SrPd5As3 [Cmcm, no. 63]; r2SCAN meta-GGA; imaginary part of the dielectric constant due to interband transitions at 0.5 eV 67; imaginary part of the dielectric constant due to interband transitions at 0.75 eV 43; imaginary part of the dielectric constant due to interband transitions at 1 eV 36; imaginary part of the dielectric constant due to interband transitions at 1.25 eV 30; imaginary part of the dielectric constant due to interband transitions at 1.5 eV 21; imaginary part of the dielectric constant due to interband transitions at 2 eV 16
Y3Rh2Si4 [C2/m]; r2SCAN meta-GGA; imaginary part of the dielectric constant due to interband transitions at 0.5 eV 55; imaginary part of the dielectric constant due to interband transitions at 0.75 eV 32; imaginary part of the dielectric constant due to interband transitions at 1 eV 28; imaginary part of the dielectric constant due to interband transitions at 1.25 eV 23; imaginary part of the dielectric constant due to interband transitions at 1.5 eV 20; imaginary part of the dielectric constant due to interband transitions at 2 eV 16
NbNiRhCu [I-4m2, no. 119]; r2SCAN meta-GGA; imaginary part of the dielectric constant due to interband transitions at 0.5 eV 5.8; imaginary part of the dielectric constant due to interband transitions at 0.75 eV 13; imaginary part of the dielectric constant due to interband transitions at 1 eV 29; imaginary part of the dielectric constant due to interband transitions at 1.25 eV 40; imaginary part of the dielectric constant due to interband transitions at 1.5 eV 32; imaginary part of the dielectric constant due to interband transitions at 2 eV 29
ScAuGa2 [Cmcm, no. 63]; r2SCAN meta-GGA; imaginary part of the dielectric constant due to interband transitions at 3 eV 18; imaginary part of the dielectric constant due to interband transitions at 5 eV 7.7
ScZrGa4 [Imm2, no. 44]; r2SCAN meta-GGA; imaginary part of the dielectric constant due to interband transitions at 0.5 eV 49; imaginary part of the dielectric constant due to interband transitions at 0.75 eV 28; imaginary part of the dielectric constant due to interband transitions at 1 eV 27; imaginary part of the dielectric constant due to interband transitions at 1.25 eV 34; imaginary part of the dielectric constant due to interband transitions at 1.5 eV 26; imaginary part of the dielectric constant due to interband transitions at 2 eV 23
HfIrPdGa [I-4m2, no. 119]; r2SCAN meta-GGA; imaginary part of the dielectric constant due to interband transitions at 3 eV 18; imaginary part of the dielectric constant due to interband transitions at 5 eV 13
La2NiRu2 [Immm]; r2SCAN meta-GGA; imaginary part of the dielectric constant due to interband transitions at 3 eV 19; imaginary part of the dielectric constant due to interband transitions at 5 eV 7.3
ScNiPtIn [F-43m, no. 216]; r2SCAN meta-GGA; imaginary part of the dielectric constant due to interband transitions at 3 eV 8.9; imaginary part of the dielectric constant due to interband transitions at 5 eV 7.4
SrMgAl2 [Cmcm, no. 63]; r2SCAN meta-GGA; imaginary part of the dielectric constant due to interband transitions at 3 eV 13; imaginary part of the dielectric constant due to interband transitions at 5 eV 3.3
Mg6RhZn [I4/mmm, no. 139]; r2SCAN meta-GGA; imaginary part of the dielectric constant due to interband transitions at 3 eV 9.4; imaginary part of the dielectric constant due to interband transitions at 5 eV 2.5
CaPtAg [Imma, no. 74]; r2SCAN meta-GGA; imaginary part of the dielectric constant due to interband transitions at 0.5 eV 24; imaginary part of the dielectric constant due to interband transitions at 0.75 eV 48; imaginary part of the dielectric constant due to interband transitions at 1 eV 53; imaginary part of the dielectric constant due to interband transitions at 1.25 eV 26; imaginary part of the dielectric constant due to interband transitions at 1.5 eV 21; imaginary part of the dielectric constant due to interband transitions at 2 eV 12
Sr2PdAuAs2 [P-6m2, no. 187]; r2SCAN meta-GGA; imaginary part of the dielectric constant due to interband transitions at 0.5 eV 0.15; imaginary part of the dielectric constant due to interband transitions at 0.75 eV 11; imaginary part of the dielectric constant due to interband transitions at 1 eV 16; imaginary part of the dielectric constant due to interband transitions at 1.25 eV 8.4; imaginary part of the dielectric constant due to interband transitions at 1.5 eV 5.0; imaginary part of the dielectric constant due to interband transitions at 2 eV 7.1
MgGa4 [I4/mmm, no. 139]; r2SCAN meta-GGA; imaginary part of the dielectric constant due to interband transitions at 0.5 eV 42; imaginary part of the dielectric constant due to interband transitions at 0.75 eV 56; imaginary part of the dielectric constant due to interband transitions at 1 eV 38; imaginary part of the dielectric constant due to interband transitions at 1.25 eV 23; imaginary part of the dielectric constant due to interband transitions at 1.5 eV 37; imaginary part of the dielectric constant due to interband transitions at 2 eV 49
Pt3GaB [R32, no. 155]; r2SCAN meta-GGA; imaginary part of the dielectric constant due to interband transitions at 3 eV 12; imaginary part of the dielectric constant due to interband transitions at 5 eV 7.8
CrPt2Zn [I4/mmm, no. 139]; r2SCAN meta-GGA; imaginary part of the dielectric constant due to interband transitions at 0.5 eV 21; imaginary part of the dielectric constant due to interband transitions at 0.75 eV 33; imaginary part of the dielectric constant due to interband transitions at 1 eV 33; imaginary part of the dielectric constant due to interband transitions at 1.25 eV 33; imaginary part of the dielectric constant due to interband transitions at 1.5 eV 40; imaginary part of the dielectric constant due to interband transitions at 2 eV 44
Ca2Zn7In [P-4m2, no. 115]; r2SCAN meta-GGA; imaginary part of the dielectric constant due to interband transitions at 3 eV 9.2; imaginary part of the dielectric constant due to interband transitions at 5 eV 4.5